Task: estimate the r²SCAN+U shifted to the HSE06 gap result for Co6F11O [C2].
Answer: n (λ = 589 nm, E at 25° to c) 1.60, real part of the refractive index at 589 nm with the electric field 46° off the a axis 1.67 and n (E ∥ b, λ = 589 nm) 1.96

Task: estimate the r²SCAN shifted to the HSE06 gap result for CuDyEuS3 [Pnma].
Answer: refractive index at 589 nm for light polarized along a 2.59, n (E ∥ b, λ = 589 nm) 2.24 and refractive index at 589 nm for light polarized along c 2.51

Task: estimate the r²SCAN+U+rVV10 shifted to the HSE06 gap result for Cl8Co2CsRb [P-1].
Answer: refractive index for 589 nm light polarised at an angle of 46° to the b-axis 1.87, n (λ = 589 nm, E at 36° to c) 1.90 and real part of the refractive index at 589 nm with the electric field 21° off the a axis 1.91

Task: estimate the r²SCAN+rVV10 shifted to the HSE06 gap result for AuGa5Te8 [P-42m].
Answer: RI at 589 nm (polarization ⊥ c) 3.43 and refractive index at 589 nm for light polarized along c 3.96

Task: estimate the r²SCAN+rVV10 shifted to the HSE06 gap result for C7H15NO5 [P21].
Answer: n (E ∥ b, λ = 589 nm) 1.61, real part of the refractive index at 589 nm with the electric field 18° off the a axis 1.62 and n (λ = 589 nm, E at 17° to c) 1.62

Q: What does r²SCAN+rVV10 shifted to the HSE06 gap give for AgBr4CuLi2 [Pmn2_1]?
A: The refractive index at 589 nm for light polarized along a is 1.87, the n (E ∥ b, λ = 589 nm) is 1.86 and the refractive index at 589 nm for light polarized along c is 1.87.

Q: What does r²SCAN+rVV10 shifted to the HSE06 gap give for C12H14Cl2N2Sn [P2_1/c]?
A: The real part of the refractive index at 589 nm with the electric field 47° off the a axis is 1.70, the n (E ∥ b, λ = 589 nm) is 1.92 and the n (λ = 589 nm, E at 40° to c) is 1.93.

Q: What does r²SCAN+rVV10 shifted to the HSE06 gap give for CaSb2Sr2 [P-3m1]?
A: The RI at 589 nm (polarization ⊥ c) is 3.56 and the refractive index at 589 nm for light polarized along c is 3.64.

Task: estimate the r²SCAN shifted to the HSE06 gap result for alpha-AgF2 [Pbca].
Answer: refractive index at 589 nm for light polarized along a 2.69, n (E ∥ b, λ = 589 nm) 2.91 and refractive index at 589 nm for light polarized along c 1.81

Q: What does r²SCAN shifted to the HSE06 gap give for CaFeOSe [Cmc21]?
A: The refractive index at 589 nm for light polarized along a is 2.37, the n (E ∥ b, λ = 589 nm) is 2.21 and the refractive index at 589 nm for light polarized along c is 2.25.

Task: estimate the r²SCAN shifted to the HSE06 gap result for Fr3KO8Te2 [P-3m1].
Answer: RI at 589 nm (polarization ⊥ c) 1.71 and refractive index at 589 nm for light polarized along c 1.75

Q: What does r²SCAN shifted to the HSE06 gap give for orthorhombic antiperovskite Ca3NP?
A: The refractive index at 589 nm for light polarized along a is 2.84, the n (E ∥ b, λ = 589 nm) is 2.82 and the refractive index at 589 nm for light polarized along c is 2.77.

Q: What does r²SCAN+rVV10 shifted to the HSE06 gap give for C6H20I4N2O2Pb [P2_1/c]?
A: The n(589 nm) for E ⊥ bc is 2.08, the refractive index at 589 nm for light polarized along c is 2.18 and the n (E ∥ b, λ = 589 nm) is 2.21.

Q: What does r²SCAN shifted to the HSE06 gap give for BaLa2F8 [C2/m]?
A: The n (E ∥ b, λ = 589 nm) is 1.55, the n (λ = 589 nm, E at 17° to c) is 1.56 and the real part of the refractive index at 589 nm with the electric field 31° off the a axis is 1.57.

Q: What does r²SCAN+rVV10 shifted to the HSE06 gap give for CsK3H4 [I4/mmm]?
A: The RI at 589 nm (polarization ⊥ c) is 1.68 and the refractive index at 589 nm for light polarized along c is 1.67.

Q: What does r²SCAN shifted to the HSE06 gap give for PaGeO4F [C2/m]?
A: The real part of the refractive index at 589 nm with the electric field 7° off the a axis is 1.85, the refractive index at 589 nm for light polarized nearly perpendicular to the ab plane is 1.88 and the n (E ∥ b, λ = 589 nm) is 1.88.

Task: estimate the r²SCAN shifted to the HSE06 gap result for Bi2O5Te [P2_1/c].
Answer: n (E ∥ b, λ = 589 nm) 2.36, n (λ = 589 nm, E at 5° to c) 2.36 and refractive index at 589 nm for light polarized almost perpendicular to the bc plane 2.49
In the lab, Bi2O5Te (smirnite, Aem2) shows a refractive index of 2.36 (at 589 nm, middle principal value).

Q: What does r²SCAN+rVV10 shifted to the HSE06 gap give for Se4Te2W3 [P3m1]?
A: The RI at 589 nm (polarization ⊥ c) is 4.52 and the refractive index at 589 nm for light polarized along c is 3.38.

Task: estimate the r²SCAN shifted to the HSE06 gap result for Ga3KRb [I4/mmm].
Answer: RI at 589 nm (polarization ⊥ c) 4.61 and refractive index at 589 nm for light polarized along c 3.76

Q: What does r²SCAN shifted to the HSE06 gap give for La2N6Sr3U [C2/m]?
A: The refractive index n for 589 nm light polarised normal to (001) is 2.76, the refractive index at 589 nm for light polarized along a is 2.93 and the n (E ∥ b, λ = 589 nm) is 2.94.

Q: What does r²SCAN shifted to the HSE06 gap give for CsNaH2 [P4/nmm]?
A: The RI at 589 nm (polarization ⊥ c) is 1.73 and the refractive index at 589 nm for light polarized along c is 1.75.

Q: What does r²SCAN+rVV10 shifted to the HSE06 gap give for La3AuSiSe7 [P63]?
A: The RI at 589 nm (polarization ⊥ c) is 3.09 and the refractive index at 589 nm for light polarized along c is 2.97.

Q: What does r²SCAN+rVV10 shifted to the HSE06 gap give for C3H5N3O4S [P-1]?
A: The refractive index for 589 nm light polarised at an angle of 46° to the b-axis is 1.51, the refractive index for 589 nm light polarised at an angle of 52° to the b-axis is 1.71 and the real part of the refractive index at 589 nm with the electric field 37° off the a axis is 1.85.

Task: estimate the r²SCAN shifted to the HSE06 gap result for BiK3O6Zn2 [C2/m].
Answer: refractive index n for 589 nm light polarised normal to (001) 1.91, n (E ∥ b, λ = 589 nm) 2.03 and refractive index at 589 nm for light polarized along a 2.03

Task: estimate the r²SCAN shifted to the HSE06 gap result for AgCuO2 [P2_1/c].
Answer: n (λ = 589 nm, E at 11° to c) 3.27, n (E ∥ b, λ = 589 nm) 3.48 and real part of the refractive index at 589 nm with the electric field 29° off the a axis 4.06

Task: estimate the r²SCAN shifted to the HSE06 gap result for CaH4Rb2 [I4/mmm].
Answer: RI at 589 nm (polarization ⊥ c) 1.69 and refractive index at 589 nm for light polarized along c 1.68

Task: estimate the r²SCAN+rVV10 shifted to the HSE06 gap result for Br2I4PtTl2 [C2/m].
Answer: refractive index at 589 nm for light polarized almost perpendicular to the bc plane 2.99, n (λ = 589 nm, E at 4° to c) 3.39 and n (E ∥ b, λ = 589 nm) 3.45

Task: estimate the r²SCAN+rVV10 shifted to the HSE06 gap result for Br4CuNa2 [C2/m].
Answer: n (λ = 589 nm, E at 41° to c) 1.75, n (E ∥ b, λ = 589 nm) 2.05 and real part of the refractive index at 589 nm with the electric field 42° off the a axis 2.07

Task: estimate the r²SCAN+rVV10 shifted to the HSE06 gap result for Br4F2Rb2Ru [C2/m].
Answer: real part of the refractive index at 589 nm with the electric field 48° off the a axis 1.75, n (E ∥ b, λ = 589 nm) 2.02 and n (λ = 589 nm, E at 10° to c) 2.04

Q: What does r²SCAN shifted to the HSE06 gap give for O7Sr2V2 [C2/m]?
A: The real part of the refractive index at 589 nm with the electric field 22° off the a axis is 1.86, the n (E ∥ b, λ = 589 nm) is 1.94 and the n (λ = 589 nm, E at 33° to c) is 1.95.

Task: estimate the r²SCAN+rVV10 shifted to the HSE06 gap result for H10Mn3N4O2S8Sb4 [P-1].
Answer: real part of the refractive index at 589 nm with the electric field 20° off the a axis 2.47, principal refractive index at 589 nm approximately along b* 2.79 and n (λ = 589 nm, E at 20° to c) 2.81

Q: What does r²SCAN+rVV10 shifted to the HSE06 gap give for As6La2Sr3U [C2/m]?
A: The refractive index at 589 nm for light polarized nearly perpendicular to the ab plane is 3.28, the real part of the refractive index at 589 nm with the electric field 4° off the a axis is 4.22 and the n (E ∥ b, λ = 589 nm) is 4.37.